First-principles data

- reduced-density amorphous InGaZnO4 (ρ = 4.75 g cm⁻³), O atom (bonded to 2 In and 1 Ga; 2.90 Å from the defect) at an O vacancy holding one H (charge -1; as H on metal; the missing O was bonded to 2 In and 1 Ga; nearest metals Ga at 1.8 Å, In at 2.2 Å, Zn at 2.7 Å, Ga at 3.0 Å and In at 3.2 Å): r²SCAN (remark: not checked against measurements; a learned potential made the glass; it may ionize in a larger cell; metals trap two of the electrons, and in HSE06 such forms are almost never as stable as charge +1; without the cell's charged background, about 0.2 eV higher per unit of positive charge; with the core hole its sign may differ) initial-state O 1s binding energy relative to the average for oxygen in the defect-free film -0.27 eV, ΔE_B(O 1s, initial state) with respect to the same site in the defect-free cell 0.20 eV